Computed values

Within rev-vdW-DF2, a neutral Bi-on-Sn antisite (site 1 of 2) in LiSn2BiSe4 (P2/m) (32-atom cell, from the pure elements) (remark: doubtful: it includes the strain energy of another functional's geometry) is found to have an E_form of 0.63 eV.
Within DFT-PBEsol, a neutral Se vacancy defect (Vac_{Se}) (site 4 of 8) in AlCu4Ga3Se8 (P1) (32-atom cell, from the pure elements) is found to have an E_form of 2.87 eV.